1. Sn7Sb (I-42m), on the lattice of Sn7Ge: SCAN+rVV10 DOS within ~0.2 eV of EF 0.461 states/eV per atom
2. HfAu5Al (P4/mmm), on the lattice of HfPt5Al: rSCAN DOS within ~0.2 eV of EF 0.531 states/eV per atom
3. Hf2Zr2P (P-3m1): DFT-PBEsol DOS within ~0.2 eV of EF 0.885 states/eV per atom, VRH shear modulus G 33.31 GPa, polycrystalline Young's modulus (Hill) 90.74 GPa, c11 149.8 GPa, c12 105.1 GPa, c13 70.73 GPa
4. Cu2HgPbS4 (I-42m): DFT (LDA) DOS within ~0.2 eV of EF 0.280 states/eV per atom
5. Mo6IrCu (P4/mmm): SCAN DOS within ~0.2 eV of EF 0.705 states/eV per atom
6. Ru5PdSi4 (P4/mmm): DFT-HSE06 DOS within ~0.2 eV of EF 0.407 states/eV per atom
7. MgPt2Si2 (C2/m): r2SCAN+rVV10 DOS within ~0.2 eV of EF 0.260 states/eV per atom
8. AuCd2Ga (R3m), on the lattice of AuIn2Ga: DFT-HSE06 DOS within ~0.2 eV of EF 0.332 states/eV per atom, average electron speed at the Fermi level 11.51 10⁵ m/s
9. YNiInSi2 (I-4m2): optB86b-vdW DOS within ~0.2 eV of EF 0.430 states/eV per atom
10. Hf4RhIn (P4/mmm): DFT-PBEsol DOS within ~0.2 eV of EF 0.691 states/eV per atom
11. LaAg3Ga (I4mm): DFT-HSE06 DOS within ~0.2 eV of EF 0.561 states/eV per atom
12. Zr2InN (R-3m): DFT-HSE06 DOS within ~0.2 eV of EF 0.359 states/eV per atom, average electron speed at the Fermi level 4.564 10⁵ m/s